First-principles data

When an H atom (neighbours Ga at 1.70 Å (which has 5 O), Zn at 1.79 Å (3 O); nearest O at 2.60 and 2.60 Å) at interstitial H (charge -1; as H on metal; nearest metals Ga at 1.7 Å, Zn at 1.8 Å, Ga at 2.9 Å, Zn at 2.9 Å and Ga at 3.2 Å) in non-crystalline InGaZnO4 is calculated with r2SCAN (remark: such values missed their lab check, which had only other elements; a learned potential made the glass; usually not the lowest form at this charge), the ²H quadrupole coupling constant C_Q is 0.061 MHz and the quadrupolar asymmetry parameter ηQ is 0.23.
We ran PBEsol on monoclinic (P21/c) Hf0.25Zr0.75O2 with uncompensated vacancies on 4.69% of the O sites (stress-free, one quasi-random Zr24Hf8O61 cell) (remark: not checked against measurements) and found that its pseudocubic short-axis length is 5.111 angstrom, its bpc (apc ≤ bpc ≤ cpc) is 5.206 angstrom and its longest cell edge in the pseudocubic setting is 5.262 angstrom.
When H-phase Ti2CS (crystal structure from r2SCAN) is calculated with r2SCAN, the vF (Fermi-surface average) is 4.41 ×10⁵ m/s.
When a Ge-on-Si substitution next to a vacancy on the N sublattice (Ge_Si–V_N) in beta-Si3N4 in P63/m (charge +1, on the N site with 3 Si at 1.73 to 1.74 Å, atom: N with 2 Si at 1.71 to 1.74 Å and 1 Ge at 1.89 Å, 1.9 Å from the defect) is calculated with r²SCAN ΔSCF (remark: such values missed their lab check), the ΔEB(N 1s) relative to the same site in the perfect lattice is 0.08 eV, the N 1s core-level binding energy shift relative to the average over N sites in the perfect crystal is 0.18 eV, the N 1s BE shift due to initial-state effects, relative to the same lattice site in the pristine bulk is 0.45 eV and the final-state term of the N 1s CLS (referenced to the equivalent site in the defect-free bulk) is -0.37 eV.
We ran r²SCAN+rVV10 on the reaction O-H* + O-AlMe(OiPr)* → (O)2Al(OiPr)* + CH4 (later ligand exchange; following O-H* + AlMe2(OiPr) → O-AlMe(OiPr)* + CH4; the grafted Al is bonded to one O and one OH of the surface) on amorphous SiO2 with 4.1 OH groups per square nanometer (1.45 nm² surface cell) (remark: one patch of a glass that a learned potential made) and found that its ZPE contribution to the activation energy is -0.07 eV and its zero-point correction to ΔE_rxn, to the separated products is -0.05 eV.
When SiHBr3* on Si-terminated C54-TiSi2(111) is calculated with detailed balance with unit sticking on rev-vdW-DF2 (remark: this method missed its lab check on binding energies; some starts fell apart, so it may be short-lived), the log10 of the desorption rate constant in s⁻¹ at 200 °C is 12.5, the log10 of the desorption rate constant in s⁻¹ at 300 °C is 13.2 and the log10 of the desorption rate constant in s⁻¹ at 400 °C is 13.6.
We ran r2SCAN on a free-standing 1.06 nm diameter [100] nanowire of MoSi2 in I4/mmm (21 atoms per repeat, as Mo7Si14) and found that its fraction of bulk bonds broken in the ideal cut (bond cutoff 3.13 Å) is 25 % and its share of atoms with fewer nearest neighbours than in the bulk (ideal cut) is 62 %.
When an N atom (in C4H13N2Si; bonded to 2 C and Si; one of 2 alike) of the adsorbed product of the step Si-H* + SiH(NMe2)3 → Si-SiH(NMe2)2* + HNMe2 on (2×1)-reconstructed Si(100) surface with each dimer atom capped by one H (surface coverage 0.85 nm⁻²) is calculated with PBEsol ΔSCF on r²SCAN+rVV10 geometries (remark: its lab check passed, but had no case like this; the product may have lower forms), the binding energy Eb of the nitrogen 1s level with respect to the vacuum level of the surface without adsorbates (calibrated to one measured line) is 403.02 eV.